First-principles data

crystal; case; theory; remark; result
β-Si3N4(0001) with 6.0 NH2 and 6.0 NH per nm²; "C atom (in C9H17N2Zr; bonded to 3 H and N; one of 4 alike) of the adsorbed product of the step N-H* + ZrCp(NMe2)3 → N-Zr(C5H5)(NMe2)2* + HNMe2, coverage 0.67 per nm²"; r²SCAN on r²SCAN+rVV10 geometries; the product may have lower forms; "Q_Bader of C (ground state) 0.32 e; Bader charge on C in the core-hole state, including the charge of the hole -0.74 e; number of electrons gained by the adsorbate on core-hole formation from Bader analysis, which overestimates the charge transfer 0.10; highest minus lowest initial-state C 1s core-level shift (CLS) among like atoms 0.13 eV"
Ta(110) with 3.3 Cl per nm² on its terrace; etch step *TaCl4 + *Cl → TaCl5(g) (the Ta is an adatom, and takes Cl from the terrace), 1.23 nm² cell; r²SCAN+rVV10; not checked against measurements; net reaction energy after product desorption 5.93 eV
gas-phase ligand-exchange reaction MoCl5 + SiH3N(CH3)2 → Mo(N(CH3)2)Cl4 + SiH3Cl; -; ωB97M-V//ωB97X-D3(BJ); -; "Eckart tunneling coefficient of the highest-lying transition state at 100 °C 1; Eckart tunneling coefficient of the highest-lying transition state at 200 °C 1; Eckart tunneling coefficient of the highest-lying transition state at 300 °C 1; Eckart tunneling coefficient of the highest-lying transition state at 400 °C 1"
free pair of neutral neon and aluminum atoms; lowest electronic state found, classical scattering by the repulsive part of the potential, Ne striking Al at rest, by laboratory energy; scalar-relativistic r²SCAN; not checked against measurements; "S_n(E = 175 eV) 191 eV Å²; S_n(E = 524 eV) 316 eV Å²; S_n(E = 1748 eV) 421 eV Å²; S_n(E = 5244 eV) 504 eV Å²"
gas-phase dissociative ionization e⁻ + FeCp(CO) → Fe(CO)⁺ + Cp + 2 e⁻; -; B2GP-PLYP-D3(BJ)//ωB97X-D3(BJ); "not checked against measurements; spin-contaminated"; reaction threshold energy from thermochemistry at 0 K 10.24 eV
free pair of neutral nitrogen and scandium atoms; lowest electronic state found, classical scattering by the repulsive part of the potential, by centre-of-mass energy; scalar-relativistic LDA; "not checked against measurements; the basis may hold a barely bound electron too tightly"; "transport cross section at 300 eV 1.15 Å²; transport cross section at 1000 eV 0.517 Å²; transport cross section at 3000 eV 0.206 Å²"
amorphous In-Ga-Zn-O (In:Ga:Zn = 1:1:4); "Zn atom (bonded to 4 O and 1 H; to 4 O without the defect; 2.23 Å from the defect) at an O vacancy holding one H (charge -1; as H on metal; the missing O was bonded to 1 In and 3 Zn; nearest metals Zn at 1.6 Å, Zn at 1.8 Å, In at 2.0 Å, Zn at 2.1 Å and Zn at 3.5 Å)"; HSE06 on r²SCAN geometries; "such values missed their lab check; a learned potential made the glass; it may ionize in a larger cell; metals trap two of the electrons, and in HSE06 such forms are almost never as stable as charge +1"; ⁶⁷Zn quadrupole coupling C_Q (eQV_zz/h) -20.2 MHz
amorphous In-Ga-Zn-O (In:Ga:Zn = 3:1:1); "O atom (bonded to 2 In and 1 Zn; 3.55 Å from the defect) at an O vacancy (charge +2; the missing O was bonded to 2 In and 1 Zn; nearest metals In at 2.6 Å, In at 2.6 Å, Zn at 2.9 Å, Ga at 3.1 Å and In at 3.5 Å)"; HSE06 on r²SCAN geometries; "such values missed their lab check; a learned potential made the glass; includes a lasting rearrangement of the glass"; oxygen-17 quadrupolar coupling C_Q 5.32 MHz